Computed values

WC (tungsten monocarbide) (P-6m2), WC-type, uniaxial compression along [2-1-10], other stress components relaxed by DFT (r2SCAN) -> d(W–C) of the most stretched bond at compressive strain ε_c = 10% 2.144 angstrom, d(W–C) of the most stretched bond at compressive strain ε_c = 12% 2.137 angstrom, d(W–C) of the most stretched bond at compressive strain ε_c = 14% 2.130 angstrom, d(W–C) of the most stretched bond at compressive strain ε_c = 16% 2.125 angstrom, d(W–C) of the most stretched bond at compressive strain ε_c = 18% 2.130 angstrom, d(W–C) of the most stretched bond at compressive strain ε_c = 20% 2.150 angstrom